Calculations on rhombohedral Sc2In2GaN5 (R3m, no. 160) with PET-OMAD-S+D3(BJ) (machine-learned potential) yield a G_VRH of 102.0 GPa, a Young's modulus (Voigt–Reuss–Hill average) of 262.2 GPa, an elastic constant C11 of 360.7 GPa, an elastic constant C12 of 146.3 GPa, an elastic constant C13 of 112.3 GPa and an elastic constant C33 of 367.3 GPa. Calculations on monoclinic La4N2S3 (C2/c, no. 15) with DD-PBE0 yield a calculated direct band gap of 2.816 eV. Calculations on Nb2C (P-31m) (on the lattice of W2C) with r2SCAN yield an average distance from each atom to its closest neighbor of 2.109 Å and an average distance from the Nb site to its 3 nearest neighbors of 2.111 Å. Calculations on rhombohedral Pt2NiAl3 (R3m, no. 160) ((11-20) in-plane biaxial strain of -0.5%) with PBEsol yield a lowest optical-branch frequency at the BZ center (negative for an imaginary mode) of 68.51 cm⁻¹.